DFT results

At the r2SCAN meta-GGA level, CuBe2 (I4/mmm) shows a G of 95 GPa and a Young's modulus of 235 GPa.
According to r2SCAN+U, Mg2VO4 (I41/amd) has a G of 54 GPa and a Young's modulus of 146 GPa.
At the r2SCAN meta-GGA level, Nb5Sr2O9 (P4/mmm) shows a G of 109 GPa and a Young's modulus of 277 GPa.
At the r2SCAN+rVV10 level, PdNiS3 (P21/m) shows a G of 16 GPa and a Young's modulus of 41 GPa.